At the DFT-LDA level, cubic potassium hexafluoromolybdate(III) (Fm-3m, no. 225) (at 10 GPa) shows a max. atomic spin moment m$_{s}$ of 2.244 Bohr magnetons.
According to vdW-DF-cx, rhombohedral LaYAl$_{2}$O$_{6}$ (R32, no. 155) (remark: doubtful) has a directional harmonic mean hole mass ⟨1/m$_{h}$*⟩⁻¹ of 1.003 m_0.
According to DFT-LDA, trigonal ordered Sc$_{0.5}$Al$_{0.5}$N (P-3m1, no. 164) (+1.5% biaxial strain in the (0001) plane, other dimensions held) has a calculated direct gap E$_{g}$,dir of 1.368 eV.
At the r2SCAN meta-GGA level, WMoGeSi3 (P4mm) (-1% biaxial strain in the (001) plane) shows a DOS near E$_{F}$ (about ±0.2 eV) of 0.091 states/eV per atom, a strain energy E$_{s}$ of 4.393 meV per atom and an average in-plane stress (tensile positive) of -5.117 GPa.
According to DFT (PBE), cubic RuCu$_{2}$Al (F-43m, no. 216) has an E$_{f}$ of -0.1 eV/atom.
At the DFT (PBEsol) level, rhombohedral bismuth iron oxide (+1.5% biaxial strain in the (0001) plane, other dimensions held) shows a calculated direct gap E$_{g}$,dir of 0.909 eV.
At the Stillinger-Weber (force field) level, Zn2SSe (P-4m2) (+2.25% biaxial strain in the (001) plane) shows a strain energy E$_{s}$ of 6.713 meV per atom and an average in-plane stress (tensile positive) of 2.210 GPa.
According to DFT (PBEsol), In2PAs (P-4m2) has a unit-cell parameter a of 4.231 Å, a length of lattice vector c of 5.987 Å, a mass per unit volume of 5.199 g/cc and a nearest-neighbor distance averaged over all atoms of 2.577 Å.